Calculated properties

compound; symmetry; case; functional; cell volume per atom [A^3/atom]
CuBi; Pmma; (001) biaxial strain, ε = +1%; rev-vdW-DF2; 22
CsCl-type TaMo; -; -; PBEsol; 16